Simulation summary

We ran rVV10 on a two-dimensional structure of monoclinic InGa$_5$Te$_4$S$_2$ (Cm) (thickness of 3 layers) (remark: doubtful) and found that its conduction band minimum below the vacuum level is 4.62 eV.

We ran DFT (PBEsol) on rhombohedral CaHgBr$_2$(11$\bar{2}$0) surface (R$\bar{3}$m) (slab thickness = 10.4 Å) and found that its conduction band minimum below the vacuum level is 2.73 eV.

We ran LAK on the (11-20) surface of Pb2SnS2Te (P-3m1) (4.3 Å film) and found that its conduction band minimum below the vacuum level is 3.21 eV.

We ran HSE06 hybrid DFT on rhombohedral KIBr$_2$(10$\bar{1}$0) surface (R$\bar{3}$m) (slab thickness = 9.1 Å) and found that its conduction band minimum below the vacuum level is 3.92 eV.

When monoclinic Ba$_2$CaB$_2$S$_6$(100) surface (C2/m) (slab thickness = 5.0 Å) is calculated with DFT (PBEsol), the conduction band minimum below the vacuum level is 1.81 eV.

When a sheet of NbOBr2 (P-1) (1 layer) is calculated with rev-vdW-DF2, the conduction band minimum below the vacuum level is 5.10 eV.

We ran HSEsol on tetragonal ordered LiBr$_{0.5}$I$_{0.5}$(110) surface (I$\bar{4}$2d) (slab thickness = 6.4 Å) and found that its conduction band minimum below the vacuum level is 1.74 eV.

When tetragonal AlP(001) surface (P4$_2$/mnm) (slab thickness = 7.8 Å) is calculated with TASK, the conduction band minimum below the vacuum level is 3.02 eV.

When the (001) Ba1 F6 Sn1 surface (Fm-3m) (t<sub>film</sub> = 4.5 Å) is calculated with DFT-LDA, the conduction band minimum below the vacuum level is 3.21 eV.

When the (11-20) surface of SrCu2Se2 (P-3m1) (4.1 Å film) is calculated with HSE06 hybrid DFT, the conduction band minimum below the vacuum level is 2.29 eV.

When the (100) surface of CdVO3 (Pnma) (7.1 Å film) is calculated with BEEF-vdW, the conduction band minimum below the vacuum level is 3.76 eV.

We ran DFT (PBEsol) on monoclinic Ca$_2$AlTaO$_6$(010) surface (P2$_1$/c) (slab thickness = 10.8 Å) and found that its conduction band minimum below the vacuum level is 2.49 eV.

When the (010) surface of B3PAsSb (Cm) (6.8 Å film) is calculated with HSE06 hybrid DFT, the conduction band minimum below the vacuum level is 4.52 eV.

We ran N12 on rhombohedral ordered Hg$_{0.75}$Zn$_{0.25}$Te(11$\bar{2}$0) surface (R3m) (slab thickness = 6.8 Å) and found that its conduction band minimum below the vacuum level is 3.79 eV.

When a two-dimensional structure of WMoS$_3$Se is calculated with DFT (PBEsol) (remark: doubtful), the conduction band minimum below the vacuum level is 4.09 eV.

We ran DFT (PBEsol) on monoclinic Ga$_2$AlP$_3$(100) surface (C2) (slab thickness = 11.6 Å) and found that its conduction band minimum below the vacuum level is 4.36 eV.

We ran TM on tetragonal ordered Ga$_{0.6}$Al$_{0.4}$As(100) surface (I$\bar{4}$m2) (slab thickness = 4.0 Å) and found that its conduction band minimum below the vacuum level is 3.66 eV.

When a two-dimensional structure of monoclinic TiSnS$_3$Se (Pm) (thickness 1 layer) is calculated with HSE06+D3 (remark: doubtful), the conduction band minimum below the vacuum level is 5.28 eV.

We ran N12 on rhombohedral NiGeO$_3$(0001) surface (R$\bar{3}$) (slab thickness = 9.1 Å) and found that its conduction band minimum below the vacuum level is 4.51 eV.

When the (11-20) surface of Ag2ZrCl6 (R-3) (9.9 Å film) is calculated with r2SCAN meta-GGA, the conduction band minimum below the vacuum level is 4.38 eV.

We ran optB88-vdW on trigonal La$_2$Pt$_2$SbP(11$\bar{2}$0) surface (P3m1) (slab thickness = 6.6 Å) and found that its conduction band minimum below the vacuum level is 3.89 eV.

We ran DFT (PBEsol) on monoclinic Rb$_5$H$_3$Cl$_2$(100) surface (C2/m) (slab thickness = 12.5 Å) and found that its conduction band minimum below the vacuum level is 1.16 eV.

When monoclinic SrCuMnTe$_3$(010) surface (P2$_1$/m) (slab thickness = 4.1 Å) is calculated with HSE06 hybrid DFT, the conduction band minimum below the vacuum level is 4.97 eV.

When trigonal NaLiBe$_2$As$_2$(11$\bar{2}$0) surface (P$\bar{3}$m1) (slab thickness = 9.5 Å) is calculated with r2SCAN meta-GGA, the conduction band minimum below the vacuum level is 3.05 eV.